reaction Al(CH3CH(CH2)CH3)2(iPr-amd)* → Al(CH3CH(CH2)CH3)2* + iPr-amd* on Al-terminated Ni2Al3(10-11), iPr-amd: N,N'-diisopropylacetamidinate by RPBE//rev-vdW-DF2 (remark: the barrier may be far too high, as the path may not begin at the reactant's lowest pose; the reactant is unbound in this method, so this means little) → reaction barrier measured from the adsorbed reactant 0.23 eV
oxygen interstitial (O_i) in amorphous In-Zn oxide with In:Zn = 5:1, charge -2, as an oxide ion, with O bonded to Zn at 1.91 Å, Zn at 1.92 Å, In at 2.04 Å by DFT-r2SCAN (remark: a learned potential made the glass; in a larger cell the conduction band may take its electrons) → largest harmonic vibrational wavenumber with only the defect atoms free to move 604 cm-1, AIM charge q(O) of that atom -1.25 e
GaN(10-10), with one OH on each top Ga and one H on each top N, etch step *NH + HI(g) → I (on 1 Ga) + *NH-H (HI splitting its H-I bond), 0.99 nm² cell by r2SCAN+rVV10 → d(N–H) of the new bond in the product 1.02 Å
clean InAs(110), etch step (*As)(*AsH)(*F)InF2 → the surface without it + InF3(g) (InF3 leaving; once the site has reacted with 3 HF), 1.57 nm² surface cell by HSE06-D3(BJ)//r2SCAN+rVV10 (remark: not checked against measurements; it's only for a move to another site; the saddle may be that of another motion) → forward activation energy 0.73 eV, reverse barrier height referenced to an intermediate 0.64 eV, overall barrier including desorption (largest rise from any state to a later one) 2.54 eV
α-cristobalite SiO<sub>2</sub>(101) with 4.9 single silanols per nm² after addition of 0.6 HF per nm², recoil ejection of F from the surface, PKA: F with 1 F–Si bond to the surface, depth from topmost atom: 1.62 Å, E<sub>PKA</sub> = 8.628 eV, direction: outward normal, cell: 1.63 nm², temperature: 0 K, one trajectory by r2SCAN molecular dynamics → potential energy gained by the system at time 5.99 fs 1.82 eV, potential energy gained by the system at time 12.99 fs 3.72 eV, potential energy gained by the system at time 19.84 fs 4.80 eV, potential energy gained by the system at time 30.34 fs 5.54 eV, potential energy gained by the system at time 39.34 fs 6.02 eV, potential energy gained by the system at time 51.34 fs 6.47 eV
Cu (Fm-3m), W randomly substituted for Cu, 5.8 defects per 100 lattice sites by LDA on PBEsol geometries → DOS at E<sub>F</sub> 0.41 states/(eV atom)
the reaction Ir(MeCp)(chd)* + H* → Ir(chd)* + MeCpH* on Ir(211) precovered with 5.5 H per nm², 1.82 nm² cell, MeCpH: 1-methylcyclopentadiene, chd: 1,3-cyclohexadiene by harmonic transition-state theory on RPBE//rev-vdW-DF2 (remark: an adsorbate's ring lies on the surface, and has nearly left its metal; the barrier may be too low, as DFT didn't follow the whole path; a lower path may have been missed; may be too fast, as any rise to the separated fragments isn't counted) → log10 of the forward rate coefficient in s⁻¹ per surface site at 200 °C, for unit coverages of the reactants 7.2, log10 of the forward rate coefficient in s⁻¹ per surface site at 300 °C, for unit coverages of the reactants 8.3, log10 of the forward rate coefficient in s⁻¹ per surface site at 400 °C, for unit coverages of the reactants 9.1
H-terminated Ge(111) (one H per top Ge atom) with 6.4 H per nm² additionally adsorbed, 1.25 nm² surface cell by r2SCAN+rVV10 (remark: a rebuilt layer, which a real surface needn't reach) → q_H from Bader charge analysis, averaged over added H with 1 Ge in the first coordination shell -0.31 e, mean bonded H-Ge interatomic distance, added H attached to 1 Ge 1.528 Å
protonolysis reaction MoI<sub>4</sub> + (CH<sub>3</sub>)<sub>3</sub>CNH<sub>2</sub> → Mo((CH<sub>3</sub>)<sub>3</sub>CNH)I3 + HI in the gas phase by r2SCAN-D4//ωB97X-D3(BJ) (remark: the same calculation in ωB97M-V missed its lab check on activation energies) → TS enthalpy relative to isolated reactants (triplet surface, T = 298 K) 33.8 kJ mol⁻¹
HfZrO4 (Cmmm), interstitial Mn by DD-RSH-CAM (remark: a lower state may be missing; this method missed its lab check on levels) → ZPL of the conduction-band-to-defect transition (initial charge state +3) 3.49 eV, lattice relaxation energy for electron capture by the +3 charge state 1.63 eV, average phonon energy for electron capture in charge state +3 81 meV, Huang–Rhys factor S (lower bound, electron capture, q = +3) 20.1, configuration-coordinate crossing-point barrier for electron capture by the +3 charge state 0.53 eV, E<sub>em</sub> (radiative e⁻ capture, initial charge +3) 1.86 eV
Mo (Im-3m), periodically ordered alloy containing 1 Be_Mo per 16 Mo lattice sites, neutral Mo<sub>15</sub>Be supercell, space group Pm-3m, uniaxial tension along [100], transverse stresses relaxed by DFT-PBEsol → true tensile stress at 1% strain 3.40 GPa, true tensile stress at 2.5% strain 8.13 GPa, true tensile stress at 5% strain 15.0 GPa, true tensile stress at 7.5% strain 20.5 GPa, true tensile stress at 10% strain 24.4 GPa, true tensile stress at 11.2% strain 25.2 GPa
the reaction HF* → F* + H* on Rh(100) by harmonic transition-state theory on rev-vdW-DF2 (remark: this method missed its lab check on barriers) → lg(k<sub>fwd</sub>/s⁻¹) at 200 °C 8.9, lg(k<sub>fwd</sub>/s⁻¹) at 300 °C 9.3, lg(k<sub>fwd</sub>/s⁻¹) at 400 °C 9.6, log10(k<sub>rev</sub>/s⁻¹) at 300 °C, per site at unit coverages 6.6, log10 of the reaction probability per incident gas molecule at 300 °C -2.3